Calculated properties

Q: What does r2SCAN+U give for Sr3Fe3TaSi2O14 (space group P321)?
A: The mean force-constant self-term for Sr is 103 N/m, the mean force-constant self-term for Fe is 333 N/m, the mean force-constant self-term for Ta is 477 N/m, the mean force-constant self-term for Si is 716 N/m and the mean force-constant self-term for O is 254 N/m.

Q: What does r2SCAN+U give for NiPt(BO3)2 (space group R-3)?
A: The mean force-constant self-term for Ni is 191 N/m, the mean force-constant self-term for Pt is 715 N/m, the mean force-constant self-term for B is 614 N/m and the mean force-constant self-term for O is 379 N/m.

Task: estimate the r2SCAN+U result for monoclinic V2Fe2O7 (space group C2/m, No. 12).
Answer: mean force-constant self-term for Fe 123 N/m, mean force-constant self-term for V 668 N/m and mean force-constant self-term for O 223 N/m

Task: estimate the r2SCAN meta-GGA result for KEuMo2O8 (space group P-1).
Answer: mean force-constant self-term for K 47 N/m, mean force-constant self-term for Eu 172 N/m, mean force-constant self-term for Mo 899 N/m and mean force-constant self-term for O 245 N/m

Task: estimate the r2SCAN meta-GGA result for hexagonal Co3U2Ge (space group P6_3/mmc, No. 194).
Answer: mean force-constant self-term for U 163 N/m, mean force-constant self-term for Co 134 N/m and mean force-constant self-term for Ge 200 N/m

Task: estimate the r2SCAN meta-GGA result for ScSe2 (space group C2/m).
Answer: mean force-constant self-term for Sc 110 N/m and mean force-constant self-term for Se 115 N/m

Task: estimate the r2SCAN+rVV10 result for monoclinic ThBaCs2S4 (space group P2/m, No. 10).
Answer: mean force-constant self-term for Cs 30 N/m, mean force-constant self-term for Ba 88 N/m, mean force-constant self-term for Th 173 N/m and mean force-constant self-term for S 75 N/m

Q: What does r2SCAN meta-GGA give for C49 titanium disilicide?
A: The mean force-constant self-term for Ti is 221 N/m and the mean force-constant self-term for Si is 168 N/m.

Task: estimate the r2SCAN+U result for monoclinic FeNi3BaO8 (space group C2/m, No. 12).
Answer: mean force-constant self-term for Ba 79 N/m, mean force-constant self-term for Ni 510 N/m, mean force-constant self-term for Fe 254 N/m and mean force-constant self-term for O 227 N/m

Q: What does r2SCAN meta-GGA give for orthorhombic Sr2BaO3 (space group Immm, No. 71)?
A: The mean force-constant self-term for Ba is 104 N/m, the mean force-constant self-term for Sr is 108 N/m and the mean force-constant self-term for O is 76 N/m.

Task: estimate the r2SCAN+rVV10 result for monoclinic Sr6TeSe2S3 (space group C2/m, No. 12).
Answer: mean force-constant self-term for Sr 79 N/m, mean force-constant self-term for Te 94 N/m, mean force-constant self-term for Se 74 N/m and mean force-constant self-term for S 72 N/m

Q: What does r2SCAN meta-GGA give for HoPtSn (space group P-62m)?
A: The mean force-constant self-term for Ho is 104 N/m, the mean force-constant self-term for Pt is 113 N/m and the mean force-constant self-term for Sn is 141 N/m.